Computed values

At the r²SCAN + T-matrix and Boltzmann transport level, Ni on Ga's site in alpha-Ga2O3 (R-3c) (charge -1, 2 unpaired electrons, no free-carrier scattering, 1e20 defects/cm³) (remark: this method missed its lab check on dopants that give free carriers; leaves out scattering by the defect's spin or reorientation) shows a mean phonon-defect scattering rate from the mass change alone (1.5 THz) of 0.0061 ns⁻¹, a mean phonon-defect scattering rate from the mass change alone (2 THz) of 0.021 ns⁻¹, a mean phonon-defect scattering rate from the mass change alone (3 THz) of 0.15 ns⁻¹, a mean phonon-defect scattering rate from the mass change alone (4 THz) of 0.96 ns⁻¹, a mean phonon-defect scattering rate from the mass change alone (6 THz) of 2.7 ns⁻¹ and a mean phonon-defect scattering rate from the mass change alone (8 THz) of 3.8 ns⁻¹.

According to PBEsol (partly with r²SCAN force constants) + T-matrix and Boltzmann transport, a substitutional vanadium impurity at the gallium site in IGZO (ZnInGaO4) (R3m) (ordered model, charge +2, no free-carrier scattering, 1e20 defects/cm³) (remark: the same calculation in r2SCAN missed its lab check on dopants that give free carriers; the real, disordered material conducts heat much less well) has a mean phonon-defect scattering rate from the mass change alone (1.5 THz) of 0.042 ns⁻¹.

According to HSE06 (partly with r²SCAN force constants) + T-matrix and Boltzmann transport, a substitutional copper impurity at the carbon site in 3C-carborundum (F-43m) (charge +2, 1 unpaired electron, no free-carrier scattering, 1e20 defects/cm³) (remark: the same calculation in r2SCAN missed its lab check on dopants that give free carriers; leaves out scattering by the defect's spin or reorientation; rough, as its electronic state depends on the k-points) has a mean phonon-defect scattering rate from the mass change alone (2 THz) of 0.25 ns⁻¹, a mean phonon-defect scattering rate from the mass change alone (3 THz) of 1.6 ns⁻¹, a mean phonon-defect scattering rate from the mass change alone (4 THz) of 7.1 ns⁻¹, a mean phonon-defect scattering rate from the mass change alone (6 THz) of 110 ns⁻¹, a mean phonon-defect scattering rate from the mass change alone (8 THz) of 120 ns⁻¹ and a mean phonon-defect scattering rate from the mass change alone (12 THz) of 51 ns⁻¹.

According to HSE06 (partly with r²SCAN force constants) + T-matrix and Boltzmann transport, Co on In's site in bixbyite In2O3 (Ia-3) (S6-symmetric In site, charge +1, 1 unpaired electron, no free-carrier scattering, 1e20 defects/cm³) (remark: the same calculation in r2SCAN missed its lab check on dopants that give free carriers; leaves out scattering by the defect's spin or reorientation; the change in the bonds probably reaches beyond the atoms calculated) has a mean phonon-defect scattering rate from the mass change alone (0.5 THz) of 0.0034 ns⁻¹, a mean phonon-defect scattering rate from the mass change alone (1 THz) of 0.053 ns⁻¹, a mean phonon-defect scattering rate from the mass change alone (1.5 THz) of 0.27 ns⁻¹, a mean phonon-defect scattering rate from the mass change alone (2 THz) of 0.90 ns⁻¹, a mean phonon-defect scattering rate from the mass change alone (3 THz) of 9.0 ns⁻¹ and a mean phonon-defect scattering rate from the mass change alone (4 THz) of 21 ns⁻¹.